Calculations on AlGaS3 (R3c) with r²SCAN (remark: doubtful) yield an electron effective mass m* of 0.50 m0. Calculations on PdNa2ClBr3 (Amm2) with r²SCAN yield an electron effective mass m* of 0.64 m0. Calculations on BiInSr2O6 (C2/m) with r2SCAN+D3(BJ) yield an electron effective mass m* of 0.40 m0. With r²SCAN, we obtain for Al2GaB2N5 (Cm) (remark: doubtful) an electron effective mass m* of 0.43 m0. With GGA-PBEsol, we obtain for AlIn2Ga2As5 (Cm) (remark: doubtful: the gap is so narrow that the bands may be inverted) an electron effective mass m* of 0.02 m0. Calculations on ZnAuCuSiSe4 (I-4) with r²SCAN yield an electron effective mass m* of 0.09 m0. Calculations on Al2SrTe2Se2 (Pnc2) with AM05 yield an electron effective mass m* of 0.39 m0. Calculations on half-Heusler RuZrTe with DFT-LDA yield an electron effective mass m* of 0.31 m0. With BEEF-vdW, we obtain for InScSb2S6 (R3m) (remark: doubtful) an electron effective mass m* of 0.87 m0. Calculations on Ba2P2O7 (C2/m) with GGA-PBEsol yield an electron effective mass m* of 0.50 m0. Calculations on Zn2NaRbP2 (P-3m1) with r2SCAN+rVV10 (remark: doubtful) yield an electron effective mass m* of 0.50 m0. Calculations on YAlN2 (P3m1) with MS2 yield an electron effective mass m* of 0.25 m0.